Calculated properties

| Formula | Symmetry | Case | Theory | Result |
|---|---|---|---|---|
| Sr4Mg3Ag | - | (110) film, about 11 Å thick (on the ordered crystal's own axes), with Ba for the outermost Sr | hybrid DFT (HSE06) | calculated band gap 0.00 eV |
| TiV5 | Cmmm | (1 0 0) facet, 4.3 Å thick | HSEsol | calculated band gap 0.00 eV |
| CaCuCl4 | I4/mcm | - | DFT (PBEsol) | volume 22.0 Å³/atom |
| AuAs2F12 | P-1 | substitutional Se on the F site (Se(F)) (site 5 of 6), 1/24 substitution | rVV10 | substitution energy 2.33 eV |
| Ti3WAl2C2 | P3m1 | neutral antisite Al on the C sublattice (Al(C)) (next to 6 Ti), 32-site supercell | DFT-LDA | density of states within about 0.4 eV of the Fermi level 0.473 states/eV per atom |
| Sc4RuAg | P4/mmm | neutral Ag vacancy (V(Ag)), 24-atom supercell, referenced to the pure elements | DFT (r2SCAN) | formation energy 1.44 eV |
| Pd6Ag2Ge | P-62m | neutral Ag vacancy (V(Ag)), 27-site supercell | DFT (r2SCAN) | mean outward shift of the defect site's first shell of neighbours -0.060 Å; largest shift of a host atom 0.101 Å |
| Ba6As4BiSb | P31m | - | DFT (PBEsol) | shear modulus (Hill average) 14.88 GPa; Young's modulus (Hill average) 38.96 GPa; highest zone-centre vibration of the computed cell 190.0 cm⁻¹; energy of mixing from Ba3As2Bi and Ba3As2Sb in the P-62m structure 0.651 meV/atom; Poisson's ratio (Hill average) 0.309; longitudinal speed of sound in a polycrystal 3.179 km/s |